Calculated properties

DFT-r2SCAN run on wurtzite GaN [P63mc], As atom occupying a N lattice site (As_N), defect charge +1, spin magnetic moment 1 μ_B (remark: rough, as its electronic state depends on the k-points) finished: distance between As and its nearest Ga neighbour = 2.27 Å, separation of arsenic from its 2nd nearest neighbouring gallium atom = 2.28 Å, separation between arsenic and its 3rd closest neighbouring gallium atom = 2.28 Å, 4th shortest As–Ga interatomic distance = 2.32 Å